Relaxed structures from a DFT study of interstitial O near the interface of Al2O3 on Al0.25Ga0.75N(0001)

They can include metastable forms and reference structures, such as a clean host or a free molecule. Learned potentials proposed many of the starting structures, and made any amorphous part.

A periodic cell (Al71Ga56H4N75O80), relaxed in r2SCAN:
286
Lattice="11.4785 0 0 -0.4415 11.47 0 -0.3357 -0.4538 23.5157" pbc="T T T"
N 0.783 10.082 0.03
N 0.327 1.679 0.147
N 8.715 2.401 0.138
N 2.529 4.02 0.083
N 10.947 4.798 0.112
N 7.844 5.503 0.06
N 6.566 0.141 0.231
N 4.712 6.29 0.199
N 6.921 8.592 0.18
N 3.955 9.319 0.228
N 1.735 7.085 0.277
N 10.038 7.846 0.324
N 9.116 10.918 0.322
Al 5.238 1.47 0.582
Ga 2.143 2.204 0.624
Ga 10.464 3.009 0.741
Ga 7.349 3.729 0.674
Ga 4.321 4.459 0.748
Ga 2.551 10.587 0.682
Ga 1.219 5.257 0.8
Ga 9.569 6.003 0.809
Ga 6.538 6.765 0.78
Al 3.488 7.572 0.843
Ga 0.35 8.35 0.849
Al 5.665 9.841 0.843
Ga 10.954 11.338 0.794
Al 8.284 0.717 0.867
Ga 8.663 9.092 0.899
N 5.27 1.424 2.467
N 2.117 2.18 2.596
N 2.532 10.644 2.641
N 8.241 0.681 2.749
N 10.511 2.968 2.696
N 7.395 3.734 2.676
N 4.311 4.476 2.715
N 6.514 6.802 2.736
N 3.395 7.563 2.733
N 5.647 9.906 2.737
N 10.948 11.369 2.741
N 1.242 5.296 2.756
N 9.609 6.014 2.763
N 0.39 8.305 2.791
N 8.715 9.091 2.816
Al 3.49 0.948 2.897
Al 6.488 0.205 3.32
Ga 0.367 1.696 3.34
Ga 8.727 2.477 3.346
Ga 5.636 3.172 3.302
Ga 2.546 3.948 3.332
Ga 4.745 6.275 3.348
Ga 3.855 9.381 3.344
Ga 10.948 4.744 3.376
Ga 7.827 5.505 3.355
Al 1.68 7.041 3.372
Ga 10.062 7.807 3.381
Ga 6.937 8.588 3.405
Ga 0.809 10.118 3.39
Ga 9.159 10.893 3.39
O 3.975 1.113 4.541
N 6.542 0.182 5.244
N 0.284 1.725 5.306
N 8.773 2.479 5.311
N 5.665 3.227 5.282
N 2.534 3.954 5.295
N 10.923 4.704 5.341
N 7.81 5.553 5.311
N 4.786 6.304 5.31
N 1.66 7.03 5.275
N 10.02 7.833 5.333
N 3.821 9.396 5.304
N 0.808 10.099 5.342
N 9.178 10.834 5.346
N 6.973 8.566 5.359
N 3.274 0.864 5.806
Ga 8.299 0.675 5.93
Al 10.483 2.959 5.949
Ga 7.421 3.749 5.922
Ga 4.316 4.489 5.895
Ga 9.601 6.024 5.922
Al 6.522 6.806 5.91
Ga 3.428 7.572 5.918
Ga 0.326 8.307 5.94
Al 8.725 9.085 5.931
Ga 5.622 9.881 5.923
Ga -0.087 -0.086 5.967
Ga 5.278 1.46 5.987
Ga 1.22 5.253 5.951
Al 2.498 10.529 6.04
Ga 1.996 2.25 6.06
N 4.266 4.486 7.842
N 6.53 6.805 7.8
N 8.749 9.094 7.83
N -0.057 -0.053 7.932
N 8.293 0.703 7.895
N 5.202 1.454 7.932
N 10.492 2.901 7.866
N 7.443 3.704 7.88
N 1.252 5.225 7.933
N 9.617 6.008 7.867
N 3.433 7.617 7.875
N 0.338 8.308 7.894
N 5.578 9.878 7.877
N 2.543 10.56 7.919
N 2.023 2.248 8.019
Ga 4.757 6.292 8.421
Ga 6.958 8.616 8.446
Ga 6.522 0.183 8.543
Ga 3.401 0.919 8.508
Al 8.746 2.449 8.475
Ga 5.639 3.25 8.476
Al 2.571 3.98 8.52
Ga 10.907 4.715 8.512
Ga 7.841 5.525 8.476
Ga 1.676 7.052 8.515
Ga 10.051 7.786 8.514
Al 3.861 9.361 8.514
Ga 9.195 10.879 8.508
Al 0.309 1.684 8.587
Ga 0.783 10.079 8.583
N 4.768 6.278 10.343
N 8.777 2.466 10.361
N 5.608 3.279 10.408
N 2.658 3.989 10.423
N 7.813 5.537 10.425
N 6.939 8.693 10.383
N 3.863 9.405 10.403
N 6.472 0.198 10.502
N 3.37 0.888 10.495
N 0.292 1.675 10.529
N 10.877 4.694 10.488
N 1.692 7.03 10.492
N 10.061 7.755 10.462
N 0.84 10.04 10.539
N 9.214 10.878 10.456
Ga 7.411 3.717 10.936
Ga 1.233 5.202 10.907
Ga 5.125 1.513 11.042
Al 4.386 4.567 11.011
Ga 6.503 6.862 10.968
Ga 3.494 7.591 10.994
Ga 8.747 9.103 11.009
Al 5.603 9.9 11.016
Ga 8.29 0.683 11.086
Ga 2.085 2.226 11.074
Al 10.455 2.931 11.066
Al 2.553 10.598 11.126
Ga -0.069 -0.186 11.214
Ga 9.54 6.007 11.182
Ga 0.336 8.252 11.163
H 8.356 0.699 12.618
O 1.163 4.993 12.735
O 6.597 7.336 12.736
O 7.345 3.366 12.768
O 4.752 4.769 12.766
O 3.871 7.469 12.796
O 9.066 8.958 12.832
O 5.347 9.898 12.754
O 4.738 2.027 12.864
O 10.409 2.979 12.889
O 2.592 10.785 12.924
O 1.872 2.424 13
O 9.005 6.105 13.014
O -0.253 10.729 13.014
O 0.232 7.874 13.062
Al 5.696 3.39 13.637
Al 8.156 7.642 13.565
Al 0.52 3.561 13.679
Al 5.321 8.282 13.711
Al 8.766 2.847 13.764
Al 3.988 6.024 13.822
Al 0.836 6.374 13.798
Al 4.171 10.728 13.843
Al 3.321 2.172 13.997
Al 10.571 9.189 13.962
Al 1.143 11.159 14.199
O 8.689 1.279 14.641
O -0.365 5.353 14.609
O 2.404 6.169 14.669
O 5.545 0.398 14.827
Al 9.334 5.7 14.801
O 6.966 8.557 14.765
O 4.142 3.551 14.85
O 5.103 6.768 14.934
O 4.238 9.298 14.876
O 3.096 0.698 15.011
O 9.603 7.599 14.992
O 0.44 0.805 15.07
O 6.684 2.912 15.099
O 9.032 3.948 15.068
O 0.755 9.651 15.13
O 9.474 10.19 15.132
Al 10.169 0.443 15.27
Al 7.043 1.087 15.448
O 0.866 3.357 15.412
O 7.527 5.849 15.525
Al 7.998 9.544 15.855
Al 6.513 7.23 16.02
Al 7.499 4.138 16.189
Al -0.116 4.742 16.338
Al 4.508 0.759 16.362
Al 2.351 6.353 16.435
O 7.262 11.011 16.422
Al 0.555 1.931 16.56
Al 4.352 3.869 16.593
Al 4.029 9.03 16.565
O 2.515 8.1 16.748
O 10.312 1.278 16.793
O 9.745 5.695 16.826
Al 0.992 9.117 16.779
O 0.734 6.146 16.89
Al 9.652 7.477 16.908
O 6.145 1.344 17.049
O 7.989 8.167 16.989
O 3.813 2.275 17.137
O 5.931 4.433 17.231
O 5.316 7.954 17.226
O 3.263 5.115 17.297
O 10.81 8.782 17.3
O 3.95 10.663 17.301
O -0.21 3.411 17.555
O 8.486 3.704 17.673
Al 7.157 0.296 17.943
O 1.51 1.33 18
Al 9.607 2.387 17.957
O 1.573 9.814 18.362
Al 9.079 5.253 18.556
O 8.481 1.114 18.658
Al 3.265 2.241 18.818
O 9.728 7.133 18.869
Al 5.071 7.585 18.944
Al 10.266 9.2 18.976
Al 1.512 -0.082 19.096
Al 5.892 4.559 19.055
O 5.897 10.706 19.093
O 2.101 3.598 19.221
Al 2.927 5.228 19.237
O 8.674 10.025 19.195
Al 4.083 10.572 19.211
O -0.638 10.918 19.177
Al 0.27 3.367 19.337
O 4.648 5.926 19.294
O 3.746 8.732 19.264
O 1.687 6.567 19.355
O 3.399 0.529 19.468
O 10.555 2.061 19.486
O 4.785 3.203 19.522
O 10.64 4.85 19.493
Al 1.948 8.368 19.517
Al 9.842 0.389 19.558
O 7.533 5.137 19.567
Al -0.179 6.577 19.69
Al 7.105 9.6 19.714
O 6.504 8.005 19.799
O 0.123 8.434 19.949
O 1.575 -0.346 21.007
O 6.712 1.997 21.185
O 0.535 3.53 21.214
O 3.045 5.053 21.162
O 3.982 10.531 21.179
O 9.287 0.523 21.286
O 2.048 8.588 21.337
O 3.391 2.207 21.404
Al 5.229 2.866 21.396
O 5.797 4.695 21.394
Al 3.176 0.378 21.514
O 8.929 3.769 21.465
Al 7.59 5.052 21.504
O 10.821 6.292 21.457
O 7.227 9.674 21.486
O 8.021 6.843 21.599
O 4.827 7.555 21.583
O 10.005 9.192 21.598
Al 0.461 9.51 21.602
Al 2.235 3.569 21.718
Al 10.586 4.469 21.712
Al 6.626 7.988 21.749
Al 8.325 2.037 21.754
Al 4.469 5.815 21.847
Al 3.675 8.916 21.88
Al 9.627 7.459 22.012
Al 8.739 10.391 22.02
H -0.06 1.19 22.643
H 6.314 -0.395 22.728
H 1.365 6.651 22.772
N 3.155 0.434 23.506
N 5.25 2.758 23.476

A periodic cell (Al71Ga56H4N75O80, charge +2, net moment 2 μB), relaxed in HSE06:
286
Lattice="11.4785 0 0 -0.4415 11.47 0 -0.3357 -0.4538 23.5157" pbc="T T T"
N 2.528 3.993 0.122
N 10.945 4.794 0.108
N 7.85 5.525 0.057
N 0.799 10.098 0.07
N 0.359 1.685 0.225
N 8.71 2.403 0.15
N 4.712 6.317 0.187
N 6.92 8.607 0.193
N 6.53 0.167 0.281
Al 5.203 1.534 0.329
N 1.731 7.079 0.281
N 10.039 7.854 0.327
N 3.941 9.347 0.262
N 9.105 10.932 0.337
Ga 7.36 3.754 0.624
Ga 2.191 2.178 0.714
Ga 10.467 3.012 0.736
Ga 4.313 4.5 0.713
Ga 2.559 10.629 0.737
Ga 1.214 5.25 0.79
Ga 9.578 6.011 0.789
Ga 6.538 6.776 0.76
Al 3.479 7.584 0.829
Ga 0.352 8.351 0.839
Ga 10.949 11.337 0.801
Al 8.271 0.725 0.879
Ga 8.666 9.097 0.894
Al 5.659 9.833 0.861
N 5.264 1.869 2.245
N 2.155 2.143 2.738
N 10.498 2.96 2.705
N 7.45 3.768 2.659
N 4.286 4.556 2.701
N 6.523 6.773 2.73
N 3.379 7.568 2.728
N 2.492 10.607 2.735
N 8.219 0.664 2.777
N 1.238 5.28 2.757
N 9.632 6.015 2.755
N 0.378 8.275 2.79
N 8.723 9.08 2.821
N 5.667 9.816 2.761
N 10.942 11.361 2.758
N 5.05 0.962 3.103
Ga 5.715 3.499 3.338
Ga 2.547 3.973 3.34
Ga 4.737 6.335 3.347
Ga 0.322 1.694 3.35
Ga 8.724 2.468 3.356
Ga 10.948 4.737 3.377
Ga 7.876 5.532 3.35
Al 1.671 7.025 3.369
Ga 10.067 7.793 3.383
Ga 6.973 8.518 3.411
Ga 3.853 9.343 3.352
Ga 0.751 10.056 3.399
Ga 9.177 10.868 3.398
Al 6.651 -0.041 3.485
Al 3.193 0.795 3.453
N 5.633 3.199 5.245
N 6.556 0.115 5.33
O 3.322 0.817 5.307
N 0.303 1.699 5.318
N 8.773 2.453 5.316
N 2.55 3.946 5.297
N 10.926 4.687 5.341
N 7.811 5.526 5.308
N 4.791 6.301 5.308
N 1.664 7.019 5.272
N 10.032 7.82 5.337
N 3.836 9.386 5.309
N 0.818 10.11 5.348
N 6.99 8.535 5.364
N 9.177 10.818 5.353
Ga 5.296 1.433 5.927
Ga 7.436 3.729 5.938
Ga 4.308 4.507 5.915
Ga 9.607 6.011 5.936
Al 6.532 6.782 5.925
Ga 3.421 7.559 5.932
Al 8.736 9.062 5.95
Ga 11.382 -0.108 5.991
Ga 8.332 0.66 5.982
Ga 1.985 2.268 6.026
Al 10.486 2.95 5.961
Ga 1.212 5.251 5.961
Ga 0.336 8.297 5.954
Ga 5.631 9.799 5.978
Al 2.519 10.537 5.987
N 5.15 1.431 7.83
N 4.27 4.481 7.837
N 6.534 6.788 7.805
N 8.753 9.084 7.839
N 2.565 10.594 7.845
N -0.057 -0.065 7.935
N 8.29 0.692 7.915
N 2.055 2.214 7.941
N 10.498 2.889 7.864
N 7.434 3.681 7.873
N 1.253 5.21 7.926
N 9.618 5.995 7.87
N 3.431 7.609 7.874
N 0.349 8.3 7.893
N 5.582 9.849 7.897
Ga 4.762 6.29 8.437
Ga 6.504 0.169 8.527
Ga 3.393 0.905 8.539
Al 8.751 2.437 8.49
Ga 5.626 3.229 8.463
Al 2.574 3.97 8.511
Ga 10.907 4.706 8.526
Ga 7.843 5.511 8.49
Ga 1.678 7.039 8.528
Ga 10.057 7.776 8.527
Ga 6.97 8.593 8.472
Al 3.856 9.355 8.505
Ga 9.197 10.863 8.536
Al 0.313 1.671 8.582
Ga 0.797 10.074 8.571
N 4.77 6.267 10.345
N 8.778 2.459 10.361
N 5.604 3.257 10.381
N 2.654 3.97 10.403
N 7.811 5.524 10.427
N 6.941 8.685 10.392
N 3.851 9.401 10.384
N 6.455 0.198 10.469
N 3.367 0.884 10.486
N 0.303 1.672 10.511
N 10.878 4.688 10.485
N 1.695 7.018 10.488
N 10.063 7.748 10.463
N 0.849 10.033 10.517
N 9.216 10.872 10.468
Ga 7.406 3.706 10.938
Ga 1.234 5.192 10.912
Al 4.386 4.551 11.007
Ga 6.505 6.852 10.987
Ga 3.495 7.584 10.996
Ga 8.75 9.094 11.027
Al 5.595 9.896 11.006
Ga 8.28 0.676 11.08
Ga 5.123 1.505 11.055
Ga 2.083 2.223 11.096
Al 10.458 2.925 11.068
Al 2.552 10.59 11.132
Ga -0.061 -0.195 11.213
Ga 9.54 6.001 11.193
Ga 0.34 8.242 11.169
H 8.297 0.684 12.616
O 1.165 4.989 12.732
O 6.611 7.344 12.741
O 5.335 9.906 12.738
O 7.335 3.353 12.759
O 4.752 4.76 12.76
O 3.889 7.471 12.786
O 9.082 8.948 12.837
O 4.731 2.026 12.852
O 10.405 2.977 12.883
O 2.594 10.787 12.915
O 1.875 2.429 13
O 9.01 6.104 13.014
O -0.236 10.722 13.003
O 0.246 7.866 13.056
Al 5.694 3.38 13.644
Al 8.168 7.64 13.58
Al 0.506 3.572 13.688
Al 5.333 8.293 13.712
Al 8.755 2.849 13.77
Al 4.008 6.033 13.815
Al 0.85 6.369 13.802
Al 4.168 10.736 13.845
Al 3.321 2.164 14.001
Al 10.584 9.185 13.97
Al 1.144 11.15 14.206
O 8.699 1.274 14.625
O -0.354 5.342 14.601
O 2.423 6.163 14.659
O 5.554 0.406 14.816
Al 9.345 5.7 14.804
O 6.976 8.564 14.763
O 4.16 3.532 14.851
O 5.115 6.78 14.929
O 4.25 9.306 14.871
O 3.109 0.681 14.997
O 9.613 7.596 14.991
O 0.448 0.794 15.081
O 6.707 2.914 15.09
O 9.035 3.955 15.064
O 0.751 9.637 15.125
O 9.485 10.192 15.127
Al 10.173 0.444 15.272
Al 7.055 1.084 15.44
O 0.857 3.351 15.414
O 7.54 5.86 15.531
Al 8.012 9.548 15.85
Al 6.524 7.241 16.019
Al 7.511 4.146 16.187
Al -0.106 4.743 16.339
Al 4.525 0.755 16.353
Al 2.37 6.348 16.427
O 7.279 11.017 16.416
Al 0.549 1.935 16.561
Al 4.363 3.862 16.595
Al 4.037 9.031 16.557
O 2.527 8.098 16.74
O 10.314 1.293 16.788
O 9.761 5.693 16.824
Al 0.996 9.095 16.772
O 0.752 6.147 16.871
Al 9.654 7.473 16.905
O 6.155 1.342 17.035
O 7.999 8.176 16.986
O 3.82 2.266 17.129
O 5.937 4.439 17.227
O 5.32 7.96 17.23
O 3.274 5.109 17.304
O 10.814 8.771 17.301
O 3.954 10.664 17.299
O -0.204 3.421 17.565
O 8.494 3.711 17.675
Al 7.164 0.297 17.933
O 1.518 1.347 18.009
Al 9.61 2.391 17.958
O 1.565 9.804 18.359
Al 9.091 5.252 18.552
O 8.486 1.109 18.658
Al 3.224 2.234 18.785
O 9.737 7.118 18.868
Al 5.064 7.607 18.946
Al 5.89 4.587 19.04
Al 10.274 9.208 18.965
Al 1.502 -0.089 19.08
O 5.897 10.719 19.092
O 2.097 3.6 19.236
Al 2.924 5.227 19.238
Al 4.082 10.578 19.197
O -0.645 10.927 19.151
Al 0.271 3.363 19.342
O 4.638 5.949 19.314
O 3.738 8.748 19.281
O 8.684 10.019 19.25
O 1.68 6.572 19.368
O 3.384 0.528 19.472
O 10.551 2.065 19.49
O 4.775 3.231 19.511
O 10.638 4.843 19.529
Al 1.94 8.375 19.528
Al 9.843 0.394 19.564
O 7.537 5.15 19.559
Al -0.182 6.582 19.699
Al 7.099 9.623 19.734
O 6.484 8.033 19.823
O 0.111 8.444 19.968
O 1.551 -0.345 21
O 6.694 2.001 21.211
O 0.537 3.518 21.232
O 3.045 5.041 21.181
O 3.976 10.552 21.196
O 9.287 0.537 21.298
Al 5.225 2.912 21.335
O 3.4 2.202 21.415
O 5.806 4.729 21.376
O 2.039 8.6 21.355
Al 3.148 0.38 21.464
O 8.915 3.775 21.477
Al 7.594 5.077 21.474
O 10.814 6.298 21.469
O 7.213 9.699 21.512
O 8.015 6.867 21.607
O 4.816 7.586 21.613
O 10.018 9.21 21.647
Al 0.459 9.519 21.614
Al 8.318 2.043 21.746
Al 2.235 3.553 21.728
Al 10.581 4.471 21.683
Al 6.617 8.008 21.75
Al 4.469 5.837 21.819
Al 3.662 8.942 21.893
Al 9.626 7.471 22.01
Al 8.738 10.404 22.021
H 0.023 1.211 22.72
H 6.316 -0.425 22.785
H 1.361 6.647 22.778
N 5.254 2.834 23.417
N 3.14 0.438 23.491

A periodic cell (Al71Ga56H4N75O80, charge +2, net moment 2 μB), relaxed in HSE06:
286
Lattice="11.4785 0 0 -0.4415 11.47 0 -0.3357 -0.4538 23.5157" pbc="T T T"
N 5.584 3.191 0.034
N 2.533 3.993 0.127
N 10.95 4.79 0.107
N 7.845 5.483 0.081
N 0.82 10.09 0.073
N 6.621 0.086 0.161
N 0.363 1.682 0.211
N 8.721 2.394 0.156
N 4.712 6.288 0.209
N 6.94 8.566 0.183
Al 5.268 1.395 0.333
N 1.739 7.077 0.282
N 10.051 7.834 0.325
N 3.952 9.335 0.257
N 9.143 10.903 0.316
Ga 2.191 2.179 0.706
Ga 10.471 3.011 0.737
Ga 7.347 3.712 0.672
Ga 2.579 10.631 0.742
Al 8.318 0.698 0.845
Ga 4.319 4.463 0.752
Ga 1.216 5.253 0.792
Ga 9.575 5.994 0.794
Ga 6.542 6.748 0.77
Al 3.487 7.577 0.836
Ga 0.36 8.348 0.839
Al 5.687 9.805 0.826
Ga 10.971 11.333 0.794
Ga 8.68 9.08 0.884
N 5.516 1.088 2.267
N 8.316 0.656 2.742
N 2.06 2.202 2.722
N 10.468 2.988 2.704
N 7.372 3.724 2.703
N 4.267 4.564 2.733
N 6.517 6.773 2.739
N 3.38 7.599 2.733
N 5.685 9.823 2.732
N 2.547 10.697 2.748
N 1.22 5.315 2.759
N 9.61 6.015 2.76
N 0.388 8.307 2.79
N 8.731 9.079 2.812
N 10.967 11.371 2.751
N 4.813 1.707 3.118
Ga 0.276 1.717 3.347
Ga 2.515 4.005 3.348
Ga 3.872 9.382 3.346
Al 6.71 -0.009 3.352
Ga 8.71 2.472 3.357
Ga 10.936 4.755 3.382
Ga 7.851 5.514 3.359
Ga 4.728 6.35 3.354
Al 1.672 7.053 3.372
Ga 10.071 7.798 3.38
Ga 6.98 8.523 3.404
Ga 0.789 10.09 3.395
Ga 9.214 10.857 3.39
Al 3.139 0.916 3.457
Ga 5.648 3.495 3.453
N 6.511 0.179 5.21
O 3.3 0.862 5.309
N 0.287 1.722 5.318
N 8.76 2.479 5.317
N 2.538 3.974 5.308
N 10.918 4.709 5.346
N 7.807 5.555 5.316
N 4.781 6.336 5.316
N 1.66 7.045 5.275
N 10.03 7.843 5.333
N 3.83 9.419 5.3
N 0.815 10.138 5.345
N 9.167 10.838 5.346
N 5.635 3.276 5.357
N 6.983 8.567 5.357
Ga 8.306 0.684 5.946
Ga 5.284 1.477 5.923
Ga 9.601 6.038 5.937
Al 6.524 6.813 5.926
Ga 3.416 7.596 5.931
Al 8.73 9.083 5.944
Ga 5.626 9.854 5.935
Ga 11.373 -0.084 5.989
Ga 1.964 2.299 6.035
Al 10.474 2.972 5.964
Ga 7.442 3.767 5.969
Ga 4.285 4.557 5.952
Ga 1.2 5.279 5.967
Ga 0.333 8.325 5.951
Al 2.514 10.575 5.977
N 5.143 1.452 7.828
N 6.526 6.814 7.807
N 8.747 9.105 7.833
N 2.558 10.622 7.838
N -0.066 -0.043 7.932
N 8.273 0.712 7.888
N 2.044 2.24 7.948
N 10.489 2.91 7.867
N 7.435 3.709 7.897
N 4.253 4.514 7.866
N 1.242 5.235 7.932
N 9.611 6.02 7.872
N 3.424 7.638 7.874
N 0.343 8.325 7.891
N 5.579 9.885 7.864
Ga 4.754 6.322 8.445
Ga 6.495 0.193 8.522
Ga 3.386 0.929 8.536
Al 8.743 2.454 8.489
Ga 5.619 3.255 8.462
Al 2.56 3.995 8.523
Ga 10.896 4.728 8.528
Ga 7.838 5.54 8.497
Ga 1.672 7.065 8.529
Ga 10.052 7.8 8.525
Ga 6.96 8.624 8.459
Al 3.853 9.385 8.492
Ga 9.185 10.886 8.525
Al 0.304 1.692 8.584
Ga 0.791 10.098 8.566
N 8.772 2.472 10.361
N 5.596 3.275 10.382
N 2.644 3.988 10.412
N 7.804 5.545 10.433
N 4.763 6.29 10.352
N 6.932 8.708 10.383
N 3.848 9.423 10.374
N 6.449 0.216 10.464
N 3.361 0.903 10.483
N 0.296 1.688 10.513
N 10.869 4.705 10.487
N 1.689 7.038 10.489
N 10.057 7.768 10.462
N 0.843 10.051 10.513
N 9.207 10.89 10.46
Ga 7.4 3.724 10.936
Ga 1.225 5.212 10.915
Al 4.38 4.57 11.008
Ga 6.498 6.875 10.984
Ga 3.489 7.607 10.995
Ga 8.741 9.113 11.023
Al 5.588 9.915 11.006
Ga 8.273 0.692 11.079
Ga 5.117 1.522 11.05
Ga 2.076 2.239 11.097
Al 10.451 2.941 11.068
Al 2.547 10.607 11.124
Ga -0.068 -0.18 11.21
Ga 9.534 6.02 11.193
Ga 0.333 8.261 11.168
H 8.286 0.695 12.616
O 1.157 4.998 12.733
O 6.605 7.364 12.737
O 5.325 9.921 12.738
O 7.332 3.365 12.757
O 4.745 4.77 12.762
O 3.88 7.488 12.787
O 9.075 8.96 12.835
O 4.732 2.028 12.851
O 10.4 2.985 12.883
O 2.586 10.792 12.909
O 1.872 2.435 13.003
O 9.004 6.116 13.015
O -0.243 10.729 13.001
O 0.238 7.874 13.055
Al 5.691 3.385 13.642
Al 8.163 7.652 13.578
Al 0.502 3.578 13.687
Al 5.327 8.308 13.71
Al 8.75 2.853 13.769
Al 4.002 6.047 13.811
Al 0.843 6.378 13.803
Al 4.156 10.749 13.848
Al 3.321 2.163 13.997
Al 10.58 9.191 13.967
Al 1.141 11.149 14.201
O 8.702 1.277 14.626
O -0.36 5.352 14.605
O 2.418 6.169 14.66
O 5.558 0.407 14.819
O 4.158 3.529 14.847
Al 9.339 5.707 14.801
O 6.974 8.57 14.766
O 5.112 6.79 14.924
O 4.244 9.316 14.872
O 3.118 0.672 14.988
O 9.604 7.601 14.994
O 0.451 0.796 15.083
O 6.709 2.913 15.086
O 9.034 3.959 15.062
O 0.749 9.639 15.124
O 9.486 10.194 15.129
Al 10.175 0.446 15.271
Al 7.059 1.084 15.443
O 0.848 3.354 15.414
O 7.534 5.861 15.532
Al 8.015 9.548 15.852
Al 6.52 7.243 16.015
Al 7.513 4.145 16.183
Al -0.115 4.743 16.34
Al 4.533 0.75 16.353
Al 2.364 6.344 16.43
O 7.283 11.017 16.418
Al 0.548 1.935 16.562
Al 4.359 3.858 16.587
Al 4.035 9.028 16.557
O 2.524 8.094 16.741
O 10.314 1.289 16.79
O 9.754 5.69 16.829
Al 0.994 9.096 16.771
O 0.748 6.141 16.879
Al 9.649 7.47 16.91
O 6.159 1.338 17.041
O 7.995 8.177 16.991
O 3.82 2.26 17.119
O 5.935 4.429 17.216
O 5.317 7.952 17.229
O 3.273 5.104 17.301
O 10.814 8.765 17.303
O 3.959 10.66 17.304
O -0.204 3.416 17.567
O 8.491 3.706 17.675
Al 7.166 0.289 17.937
O 1.523 1.341 18.01
Al 9.609 2.387 17.961
O 1.571 9.802 18.358
Al 9.084 5.245 18.562
O 8.486 1.106 18.663
Al 3.218 2.221 18.771
O 9.732 7.107 18.875
Al 5.065 7.585 18.944
Al 5.89 4.562 19.023
Al 10.284 9.203 18.969
Al 1.508 -0.096 19.085
O 5.906 10.7 19.093
O 2.102 3.59 19.232
Al 2.929 5.217 19.241
O 8.692 10.011 19.243
Al 4.087 10.567 19.201
O -0.639 10.922 19.159
Al 0.274 3.355 19.343
O 4.648 5.924 19.312
O 3.744 8.733 19.281
O 1.688 6.559 19.364
O 3.39 0.525 19.476
O 10.554 2.057 19.49
O 4.783 3.208 19.506
O 10.636 4.831 19.53
Al 1.947 8.363 19.521
Al 9.845 0.388 19.563
O 7.524 5.119 19.574
Al -0.176 6.57 19.694
Al 7.11 9.592 19.718
O 6.491 8.002 19.815
O 0.124 8.43 19.955
O 1.561 -0.355 21.004
O 6.687 1.985 21.242
O 0.544 3.507 21.231
O 3.045 5.034 21.182
O 3.977 10.537 21.189
O 9.284 0.521 21.297
Al 5.212 2.881 21.326
O 3.414 2.201 21.43
O 5.79 4.68 21.427
O 2.047 8.583 21.35
Al 3.156 0.372 21.471
O 8.92 3.754 21.48
Al 7.586 5.035 21.495
O 10.832 6.284 21.466
O 7.243 9.654 21.496
O 8.025 6.823 21.611
O 4.823 7.559 21.615
O 10.038 9.181 21.635
Al 0.474 9.504 21.616
Al 2.238 3.55 21.738
Al 10.586 4.459 21.683
Al 6.631 7.971 21.742
Al 8.317 2.028 21.759
Al 4.466 5.814 21.845
Al 3.669 8.924 21.887
Al 9.635 7.445 22.008
Al 8.761 10.376 22.004
H 0.014 1.21 22.707
H 6.015 10.938 22.682
H 1.37 6.646 22.779
N 3.156 0.428 23.493
